a-InGaZnO<sub>4</sub>, O atom (bonded to 1 In, 1 Ga and 1 Zn; 3.57 Å from the defect) at interstitial H (charge -1; as a hydroxyl; nearest metals Ga at 2.3 Å, Ga at 2.5 Å, Zn at 2.8 Å, In at 2.9 Å and In at 3.0 Å) | r²SCAN (remark: not checked against measurements; a learned potential made the glass; it may ionize in a larger cell; metals trap two of the electrons, and in HSE06 such forms are almost never as stable as charge +1; includes a lasting rearrangement of the glass; without the cell's charged background, about 0.2 eV higher per unit of positive charge; with the core hole its sign may differ) | initial-state O 1s core-level binding energy shift relative to the O average in the defect-free film: -0.28 eV | initial-state O 1s core-level binding energy shift relative to the same atom in the defect-free structure: -0.01 eV